First-principles data

Calculations on an adatom of F on free-standing monolayer 2H-WTe2 with HSE06 hybrid DFT (remark: not checked against measurements) yield a binding energy of the free neutral atom to the sheet (positive if bound) of 1.85 eV. With r²SCAN+rVV10, we obtain for free-standing InSe monolayer with an Si adatom (remark: the same atoms are lower as another defect; not checked against measurements) a binding energy of the free neutral atom to the sheet (positive if bound) of 1.45 eV. Calculations on free-standing TiS₃ monolayer with an H adatom with HSE06 hybrid DFT (remark: depends on the cell's size; the same atoms are lower as another defect; not checked against measurements) yield a binding energy of the free neutral atom to the sheet (positive if bound) of 1.37 eV.